Calculated properties

According to WC, B2 ZnTi (-0.8% biaxial strain parallel to (001)) has a lowest zone-centre optic mode frequency (negative when imaginary) of 234.6 cm-1.
According to PBE+D3(BJ), ordered AlSe₀.₅S₀.₅ in P6̄m2 has a lowest zone-centre optic mode frequency (negative when imaginary) of 25.34 cm-1 and a mean high-frequency relative permittivity of 6.418.
At the PBEsol level, GaIn₂SbAs₂ in P3m1 shows a lowest zone-centre optic mode frequency (negative when imaginary) of 37.32 cm-1.
At the PBEsol level, beta-Sn₃N₄ in P6₃/m shows a lowest zone-centre optic mode frequency (negative when imaginary) of 33.74 cm-1.
According to SevenNet-l3i5 (machine-learned potential), ordered Al₀.₅In₀.₅GaO₃ in P3̄m1 has a lowest zone-centre optic mode frequency (negative when imaginary) of 93.91 cm-1.
According to SevenNet-l3i5 (machine-learned potential), Al₂NP in P3m1 (+0.5% biaxial strain parallel to (0001)) has a lowest zone-centre optic mode frequency (negative when imaginary) of 143.8 cm-1.
At the PET-MAD-S 1.6 (machine-learned potential) level, PtSb₂ in Pa3̄ (keeping the PtBi₂ lattice) shows a lowest zone-centre optic mode frequency (negative when imaginary) of 70.48 cm-1.
According to PBE+D3(BJ), ordered NbW₀.₅Mo₀.₅S₄ in Pmm2 has a lowest zone-centre optic mode frequency (negative when imaginary) of 25.71 cm-1.
At the rVV10 level, GeSc₂Se₂Te₂ in R3m shows a lowest zone-centre optic mode frequency (negative when imaginary) of 31.00 cm-1.
At the PBEsol level, NbLi₅O₅ in C2/m shows a lowest zone-centre optic mode frequency (negative when imaginary) of 25.68 cm-1.
According to PBE+D3(BJ), ordered Zn₀.₂₅Cd₀.₇₅Se in I4̄2m (uniaxial [110] strain of -1.6%) has a lowest zone-centre optic mode frequency (negative when imaginary) of 29.87 cm-1.
At the MACE-MPA-0 (machine-learned potential) level, Ga₄ScBN₆ in P3m1 shows a lowest zone-centre optic mode frequency (negative when imaginary) of -92.24 cm-1.
At the PET-OMAD-S (machine-learned potential) level, ordered Cd₀.₅Zn₀.₅O in P3m1 (-1.2% biaxial strain parallel to (0001)) shows a lowest zone-centre optic mode frequency (negative when imaginary) of 62.68 cm-1.
According to PBE, wurtzite CdTe in P6₃mc (+1% biaxial strain parallel to (0001)) has a lowest zone-centre optic mode frequency (negative when imaginary) of 29.03 cm-1.
According to PBEsol, PtCoMn₂ in P4/mmm has a lowest zone-centre optic mode frequency (negative when imaginary) of 149.7 cm-1.
According to MACE-MPA-0 (machine-learned potential), AlCuCo₆ in P4/mmm has a lowest zone-centre optic mode frequency (negative when imaginary) of 129.0 cm-1.
At the PET-MAD-S 1.6 (machine-learned potential) level, Ga3AlN2P2 in P3m1 shows a lowest zone-centre optic mode frequency (negative when imaginary) of 71.16 cm-1.
At the PBEsol level, FeBi₂ScO₆ in R3 (+2.25% biaxial strain parallel to (0001)) (remark: not the ground state) shows a lowest zone-centre optic mode frequency (negative when imaginary) of 73.38 cm-1.
According to PW91, AgKCl₂ in P3̄m1 has a lowest zone-centre optic mode frequency (negative when imaginary) of 62.60 cm-1.
At the PET-OMAD-S (machine-learned potential) level, Al₃CuPt in P3m1 shows a lowest zone-centre optic mode frequency (negative when imaginary) of 109.2 cm-1.
At the PBE level, ZrTiO4 in Cmmm (+0.75% uniaxial strain along [001]) shows a lowest zone-centre optic mode frequency (negative when imaginary) of -222.8 cm-1.
At the r2SCAN+rVV10 level, TiSnSe4 in P3m1 shows a lowest zone-centre optic mode frequency (negative when imaginary) of 19.87 cm-1.
According to PBE, B2 MgAg in Pm-3m (+3% uniaxial strain along [110], other dimensions held) has a lowest zone-centre optic mode frequency (negative when imaginary) of 170.7 cm-1.
At the GFN1-xTB (tight binding) level, ordered Ge₀.₂₅Si₀.₇₅ in P3m1 (+1.5% biaxial strain parallel to (0001)) shows a lowest zone-centre optic mode frequency (negative when imaginary) of 77.75 cm-1.
According to AM05, ScInN2 in R-3m (+1.5% biaxial strain in the (0001) plane, other dimensions held) has a lowest zone-centre optic mode frequency (negative when imaginary) of 128.5 cm-1.
According to rev-vdW-DF2, GeSn2C2 in R3m has a lowest zone-centre optic mode frequency (negative when imaginary) of 28.80 cm-1.
At the PBE level, Pb₇S₄Se₃ in R3̄m shows a lowest zone-centre optic mode frequency (negative when imaginary) of 22.74 cm-1.
According to PBE, AlYO₃ in Imma has a lowest zone-centre optic mode frequency (negative when imaginary) of 111.2 cm-1.
At the PBEsol level, BaNa₄S₂Cl₂ in P4/mmm shows a lowest zone-centre optic mode frequency (negative when imaginary) of -30.01 cm-1, a mean high-frequency relative permittivity of 3.116, a long-wavelength index of refraction (isotropic average) of 1.765 and a birefringence (n_e − n_o) of 0.129.
According to vdW-DF-C09, AgO₄I in I4̄2m (+1% biaxial strain parallel to (001), zero out-of-plane strain) has a lowest zone-centre optic mode frequency (negative when imaginary) of 75.82 cm-1.
According to PBE+D3, LiSbSe₂ in R3̄m has a lowest zone-centre optic mode frequency (negative when imaginary) of 48.04 cm-1.
At the BLYP level, SnO₂ in P4₂/nmc shows a lowest zone-centre optic mode frequency (negative when imaginary) of 97.55 cm-1.